DFT results

* pristine Si0.5Ge0.5(100) with buckled dimers in a p(2×2) arrangement, Si atom (bonded to 2 H and 2 I) of intact adsorbed SiH2I2, areal coverage of 0.82 per square nanometer: r2SCAN ΔSCF on r2SCAN+rVV10 geometries (remark: not checked against measurements; one random arrangement of the alloy; at best metastable, as a reacted form is lower) initial-state part of the Si 2p3/2 shift (relative to Si bonded to 2 H and 2 I in gaseous SiH2I2) 0.80 eV